Calculated properties

tetragonal Li2ClBr [P4/mmm], neutral H interstitial defect, 32 atoms per supercell, pure elements as reference
functional: PBEsol
remark: doubtful: it includes the strain energy of another functional's geometry
formation energy: 2.5 eV

GeIn2Te4, neutral Te-on-In antisite defect in a sheet, 28 atoms per supercell, pure elements as reference
functional: r2SCAN
remark: doubtful: the cell's symmetry or starting geometry may have kept it from a lower structure
formation energy: 1.3 eV

trigonal lanthanum yttrium oxide [P3m1], neutral vacancy on the O sublattice (12-fold site), 30 atoms per supercell, pure elements as reference
functional: SevenNet-l3i5 (machine-learned potential)
formation energy: 6.5 eV

villiaumite (sodium fluoride), neutral H interstitial defect, supercell size: 32 atoms, chemical potential limit: F-rich
functional: SevenNet-0+D3(BJ) (machine-learned potential)
formation energy: 2.6 eV

novgorodovaite (CaCH2O3Cl), neutral vacancy on the Ca sublattice, 32 atoms per supercell, pure elements as reference
functional: r2SCAN
remark: doubtful
formation energy: 8.5 eV

trigonal In5AlAs6 [P3m1], neutral Al interstitial, 36 atoms per supercell, pure elements as reference
functional: r2SCAN
formation energy: 2.9 eV

low cristobalite (silica), neutral Cu interstitial defect, supercell size: 24 atoms, chemical potential limit: O-rich
functional: MACE-MPA-0 (machine-learned potential)
formation energy: 3.1 eV

rhombohedral ZrTaC2 [R-3m], neutral vacancy on the Ta sublattice, 28 atoms per supercell, pure elements as reference
functional: PBEsol
remark: doubtful: it includes the strain energy of another functional's geometry
formation energy: 7.1 eV

Al4PAs3 [Amm2], neutral Al vacancy (next to 4 As), 64-atom cell, from the pure elements
functional: LDA
remark: doubtful: it includes the strain energy of another functional's geometry
formation energy: 4.4 eV

tetragonal hafnium oxide, neutral Hf interstitial, supercell size: 24 atoms, chemical potential limit: O-rich
functional: MACE-MPA-0 (machine-learned potential)
formation energy: 17.3 eV

BiSb3Se3Te3, neutral Se-on-Sb antisite (next to 1 Se and 5 Te) in a sheet, 20-atom cell, from the pure elements
functional: PBEsol
formation energy: 1.2 eV

In3GaO6 [R3], neutral In vacancy (site 1 of 3), 40-atom cell, from the pure elements
functional: PET-OMat-S (machine-learned potential)
formation energy: 8.1 eV

rhombohedral GeSi7 [R3], neutral Ge interstitial, supercell size: 32 atoms, chemical potential limit: Si-rich
functional: LDA
remark: doubtful: it includes the strain energy of another functional's geometry
formation energy: 1.2 eV

rhombohedral MoCoNi3Si7 [R3m], neutral Mo-on-Si antisite defect (site 7 of 7), 36 atoms per supercell, pure elements as reference
functional: SevenNet-0 (machine-learned potential)
formation energy: -0.4 eV

CsCaH3 [R-3m], neutral O interstitial, under -1% of biaxial strain in the (111) plane (on the ordered crystal's own axes), 45-atom cell, from the pure elements
functional: MACE-MPA-0 (machine-learned potential)
formation energy: -4.0 eV

corundum-type indium oxide, neutral vacancy on the O sublattice, supercell size: 30 atoms, chemical potential limit: O-rich
functional: MACE-MPA-0+D3(BJ) (machine-learned potential)
formation energy: 4.3 eV